Computed values

When Ge–As–Te–Se glass (34 at.% Ge, 26 at.% As, 9 at.% Te and 31 at.% Se) is calculated with r2SCAN+rVV10 (remark: a learned potential made the glass; this method failed its lab check; its conductivities tend to be low), the κAF(100 K) is 0.156 W m⁻¹ K⁻¹, the κAF(150 K) is 0.166 W m⁻¹ K⁻¹, the κAF(200 K) is 0.170 W m⁻¹ K⁻¹, the κAF(250 K) is 0.172 W m⁻¹ K⁻¹, the κAF(400 K) is 0.174 W m⁻¹ K⁻¹ and the κAF(500 K) is 0.175 W m⁻¹ K⁻¹.
We ran r2SCAN+rVV10 on non-crystalline Ge₀.₈₆Ti₀.₁₄Ox (remark: a learned potential made the glass) and found that its phonon heat capacity Cv(500 K) in the harmonic approximation is 0.633 J g⁻¹ K⁻¹ and its phonon heat capacity Cv(600 K) in the harmonic approximation is 0.661 J g⁻¹ K⁻¹.